DFT results

According to DFT (LDA), wurtzite AlN with Sc on 8.33% of the cation sites (stress-free, one quasi-random Al44Sc4N48 cell, single domain) has a piezoelectric strain coefficient d$_{33}$ of 8.8 pm/V, a piezoelectric strain coefficient d$_{31}$ of -3.5 pm/V, a piezoelectric strain coefficient d$_{15}$ of -3.1 pm/V and a piezoelectric strain coefficient d33,f of a laterally clamped film, along c of 6.04 pm/V.